DFT results

DFT-HSE06 run on orthorhombic Ba2MnZrTe5 (space group #36) finished: calculated band gap E_g = 0.69 eV
DFT-HSE06 run on hexagonal LiYbSe2 (space group #194) finished: calculated band gap E_g = 1.30 eV
DFT-HSE06 run on triclinic C9H9F3N4O4 (space group #2) finished: calculated band gap E_g = 4.34 eV
DFT-HSE06 run on alpha'-strontium orthosilicate finished: calculated band gap E_g = 6.24 eV